{"compound": "triclinic TeAt", "space_group": "P-1", "method": "r²SCAN+D3(BJ)", "remark": "without LO-TO splitting", "highest-frequency Γ mode without LO–TO splitting [1/cm]": 162}
{"compound": "NaC2O2", "space_group": "C2/m", "method": "DFT (PBEsol)", "calculated smallest direct gap [eV]": 2.253}
{"compound": "orthorhombic Sr2PdGa3", "space_group": "Pmm2", "method": "r2SCAN meta-GGA", "lattice parameter a [Å]": 4.337, "lattice constant b [Å]": 4.618, "unit-cell edge length c [Å]": 7.548, "crystal density [g/cc]": 5.391, "average distance from each atom to its closest neighbor [Å]": 2.797}
{"compound": "rhombohedral MgCdZnWO6", "space_group": "R3", "method": "r2SCAN meta-GGA", "static k value": 22.9}